Task: estimate the DFT-r2SCAN result for Zr₃C₂(112̄0) (R3̄m, #166) (8.3 Å slab).
Answer: mean NN distance 2.195 Å, film thickness t from the outermost nuclear positions 6.514 Å and min. internuclear distance 2.104 Å

Q: What does DFT-r2SCAN give for the (010) surface of In4Sn5 (C2/m) (7.2 Å film)?
A: The mean NN distance is 3.108 Å, the film thickness t from the outermost nuclear positions is 4.783 Å and the min. internuclear distance is 3.039 Å.

Q: What does DFT-HSE06 give for Ca₂SnTe₃(112̄0) (P3̄m1, #164) (11.1 Å slab)?
A: The mean NN distance is 3.075 Å, the film thickness t from the outermost nuclear positions is 9.146 Å and the min. internuclear distance is 2.969 Å.

Task: estimate the DFT-r2SCAN result for TiGeO₄(100) (I4̄m2, #119) (5.6 Å slab).
Answer: mean NN distance 1.823 Å, film thickness t from the outermost nuclear positions 4.486 Å and min. internuclear distance 1.750 Å

Q: What does DFT-r2SCAN give for Ir₂AuZn₃(101) (P4/mmm, #123) (11.6 Å slab)?
A: The mean NN distance is 2.554 Å, the film thickness t from the outermost nuclear positions is 10.21 Å and the min. internuclear distance is 2.497 Å.

Task: estimate the DFT-r2SCAN result for the (11-20) surface of PtAgCu2 (R-3m) (4.1 Å film).
Answer: mean NN distance 2.556 Å, film thickness t from the outermost nuclear positions 2.864 Å and min. internuclear distance 2.367 Å

Task: estimate the DFT-HSE06 result for the (100) surface of RbCuO2 (Cmcm) (4.9 Å film).
Answer: mean NN distance 2.022 Å, film thickness t from the outermost nuclear positions 2.948 Å and min. internuclear distance 1.805 Å

Task: estimate the DFT-r2SCAN result for the (11-20) surface of Ba2NiCu (R3m) (8.6 Å film).
Answer: mean NN distance 2.712 Å, film thickness t from the outermost nuclear positions 6.675 Å and min. internuclear distance 2.322 Å